Ag2Al2STe3 [C2] by DFT-PBEsol => B<sub>0</sub> 54 GPa
Ti<sub>3</sub>Pt<sub>2</sub>Ga [P4/mmm] by hybrid DFT (HSE06) => B<sub>0</sub> 180 GPa
SnSiC [P-3m1] by DFT-PBEsol => B<sub>0</sub> 97 GPa
ZrTa<sub>2</sub>C [Cmmm] by PET-OMat-S (machine-learned potential) (remark: doubtful: the cell is unstable against strain in DFT) => B<sub>0</sub> 188 GPa
CaPb<sub>2</sub>Br<sub>6</sub> [R-3m] by optB88-vdW => B<sub>0</sub> 18 GPa
RaSnO<sub>3</sub> [Pm-3m] by PET-MAD-S 1.6 (machine-learned potential) => B<sub>0</sub> 138 GPa
Ir2As2TeSe [P21] by PET-OMat-S (machine-learned potential) => B<sub>0</sub> 141 GPa
Ba<sub>2</sub>Au<sub>3</sub>Pb [Pmm2] by DFT (r2SCAN) => B<sub>0</sub> 43 GPa